Calculated properties

r2SCAN+rVV10//rev-vdW-DF2 gives the Mo(110) surface reaction step MoF5(s) + SiH3(s) → MoF4(s) + SiH3F(s), with (s) denoting an adsorbed surface species (remark: this method puts whole depositions too far uphill) a Δ_rE for separately adsorbed species of -0.77 eV.
optB88-vdW//rev-vdW-DF2 gives the reaction Ru(Me-amd)(CO)2* → Ru(CO)2* + Me-amd* on Ru(10-11) (Me-amd: N,N'-dimethylacetamidinate) (remark: this method puts whole depositions too far uphill) a Δ_rE for separately adsorbed species of -0.34 eV.